Simulation summary

We ran r2SCAN+rVV10 on hexagonal KTiCl₃ (P6₃/mmc) and found that its net magnetization is 0.00 μ_B/atom.